DFT results

The neutral carbon vacancy in C1 N2 Ti3 (space group P2₁/m, No. 11) (simulation box of 24 atoms) was studied in revTPSS, where its D(E) averaged from about 0.4 eV below to about 0.4 eV above EF equals 0.358 states/eV per atom.
Co2 Ni3 Pt1 Si6 (space group Pm, No. 6) was studied in PBEsol, where its D(E) averaged from about 0.4 eV below to about 0.4 eV above EF equals 0.287 states/eV per atom.
Ta₃AlC₂ MAX phase was studied in r2SCAN, where its D(E) averaged from about 0.4 eV below to about 0.4 eV above EF equals 0.174 states/eV per atom.
Within AM05, arsenic incorporated on the tin sublattice in L12 lanthanum tristannide (1 of 24 replaced) is found to have a D(E) averaged from about 0.4 eV below to about 0.4 eV above EF of 0.561 states/eV per atom.
Within PBEsol, a neutral hydrogen interstitial in Pd1 Pt3 Si4 (space group Pm, No. 6) (simulation box of 32 atoms) is found to have a D(E) averaged from about 0.4 eV below to about 0.4 eV above EF of 0.264 states/eV per atom.
Within PBE, Hf substituting for Zr in ZrNbO4 (space group P-4m2) (1 in 4) (remark: doubtful) is found to have a D(E) averaged from about 0.4 eV below to about 0.4 eV above EF of 0.512 states/eV per atom.
A neutral C interstitial in rock-salt TiC (space group Fm-3m) (32-atom cell) was studied in PBEsol, where its D(E) averaged from about 0.4 eV below to about 0.4 eV above EF equals 0.185 states/eV per atom.
N substituting for O (site 4 of 4) in HfWO4 (space group Pc) (1 in 16) was studied in PBEsol, where its D(E) averaged from about 0.4 eV below to about 0.4 eV above EF equals 0.359 states/eV per atom.
Within PBE+D3(BJ), nitrogen incorporated on the sulfur sublattice (next to 3 Hf) in Hf1 Nb1 S4 (space group P3̄m1, No. 164) (doped with 25% nitrogen) is found to have a D(E) averaged from about 0.4 eV below to about 0.4 eV above EF of 0.539 states/eV per atom.
Hf1 Si8 Ti2 Zr1 (space group Cm, No. 8) was studied in PBEsol, where its D(E) averaged from about 0.4 eV below to about 0.4 eV above EF equals 0.277 states/eV per atom.
Within BLYP, CaMgCuS3 (space group P-62m) (remark: doubtful) is found to have a D(E) averaged from about 0.4 eV below to about 0.4 eV above EF of 0.548 states/eV per atom.
Within PBEsol, nitrogen incorporated on the hydrogen sublattice in V₂H (divanadium hydride) (space group I4₁/amd, No. 141) (doped with 25% nitrogen) is found to have a D(E) averaged from about 0.4 eV below to about 0.4 eV above EF of 0.580 states/eV per atom.
Within r2SCAN, Mo3 Re1 S8 (space group Pmm2, No. 25) is found to have a D(E) averaged from about 0.4 eV below to about 0.4 eV above EF of 0.228 states/eV per atom.
Cr1 Nb1 S4 (space group P6̄m2, No. 187) was studied in optB88-vdW (remark: doubtful: a missing or small moment may come from starting with too little spin, or none), where its D(E) averaged from about 0.4 eV below to about 0.4 eV above EF equals 0.511 states/eV per atom.
Gallium incorporated on the germanium sublattice in C2 Ge1 Si2 Sn1 (space group I4̄m2, No. 119) (1 of 5 replaced) was studied in r2SCAN, where its D(E) averaged from about 0.4 eV below to about 0.4 eV above EF equals 0.184 states/eV per atom.
Within revTPSS, a neutral hydrogen interstitial in Mo2 Si8 Ta1 Ti1 (space group C222, No. 21) (simulation box of 24 atoms) is found to have a D(E) averaged from about 0.4 eV below to about 0.4 eV above EF of 0.362 states/eV per atom.
Within RPBE, a neutral Ga-on-P antisite in GaAlPN (space group Pmm2) (32-atom cell) is found to have a D(E) averaged from about 0.4 eV below to about 0.4 eV above EF of 0.153 states/eV per atom.
Within r2SCAN, R8 Ge (space group R-3) is found to have a D(E) averaged from about 0.4 eV below to about 0.4 eV above EF of 0.116 states/eV per atom.
Within r2SCAN, Cd substituting for Mg in MgCuAl2 (space group Cmcm) (1 in 12) is found to have a D(E) averaged from about 0.4 eV below to about 0.4 eV above EF of 0.249 states/eV per atom.
Within vdW-DF-cx, N5 Nb2 Ti3 (space group C2/m, No. 12) is found to have a D(E) averaged from about 0.4 eV below to about 0.4 eV above EF of 0.417 states/eV per atom.
Mg substituting for Li (next to 8 Li) in Li3Au (space group Fm-3m) (1 in 24) was studied in r2SCAN, where its D(E) averaged from about 0.4 eV below to about 0.4 eV above EF equals 0.319 states/eV per atom.
Within PBE, bcc gold is found to have a D(E) averaged from about 0.4 eV below to about 0.4 eV above EF of 0.242 states/eV per atom.
Within PBE+D3(BJ), phosphorus incorporated on the sulfur sublattice (next to 3 V) in S4 V1 W1 (space group P6̄m2, No. 187) (doped with 25% phosphorus) is found to have a D(E) averaged from about 0.4 eV below to about 0.4 eV above EF of 0.564 states/eV per atom, a net μ_spin per cell of 0.000 μ_B and a max. atomic spin moment ms of 0.000 μ_B.
Within PBE+D3, ordered Ga₂S₁.₅Te₁.₅ (space group Cm, No. 8) is found to have a D(E) averaged from about 0.4 eV below to about 0.4 eV above EF of 0.263 states/eV per atom.